First-principles data

t-phase HfO2 (space group P42/nmc) with 12.5 cation% Ti, epitaxially strained to the (111) plane of the polar phase at -2% biaxial strain, in its own lowest-energy orientation, single Hf28Ti4O64 SQS / r2SCAN (remark: the same calculation in r2SCAN+rVV10 missed its lab check; the tetragonal cell is distorted, and is tetragonal only on average; linear only in small fields; functionals disagree widely) / average clamped static dielectric constant 38.1 / clamped static out-of-plane κ for a fourfold axis about 55° to the film normal 38.0 / smallest principal component of the clamped static dielectric tensor 18.5 / intermediate principal static dielectric constant (strain-clamped) 42.1 / highest principal static k value at fixed strain 53.6
rutile TiO2 with 1 Bi for Ti and 1 F for O in 8 formula units, lowest arrangement found, stress-free, space group Cm, the ideal rutile cell's axes a ≤ b, single domain at 0 K and fixed strain / LDA (remark: the same calculation in r2SCAN+rVV10 missed its lab check; undoped rutile TiO2 comes out much too soft) / orientationally averaged static dielectric constant 52.3 / static relative permittivity along the a axis 45.7 / static dielectric constant along b 45.7 / static dielectric constant along c 65.4
vacancy-compensated Zn-doped ZrO2 (monoclinic, P21/c) with 3.12% Zn on cation sites and 1.56% vacancies on O sites, epitaxially strained to the (001) plane of the polar phase at 0% biaxial strain, in its own lowest-energy orientation, single Zr31ZnO63 SQS / LDA (remark: not checked against measurements) / average clamped static dielectric constant 19.3 / static ε_zz at fixed strain, z along the film normal, the long axis along z and the twofold axis normal to z 16.2 / mean electronic dielectric constant 5.27 / smallest principal component of the clamped static dielectric tensor 16.0 / intermediate principal static dielectric constant (strain-clamped) 20.5 / highest principal static k value at fixed strain 21.4
Ge-doped monoclinic ZrO2 (P21/c) with 3.12% of cation sites substituted, fully relaxed Zr31GeO64 supercell, one special quasi-random structure / HSE06 / average clamped static dielectric constant 19.2 / smallest principal component of the clamped static dielectric tensor 16.5 / intermediate principal static dielectric constant (strain-clamped) 19.7 / highest principal static k value at fixed strain 21.5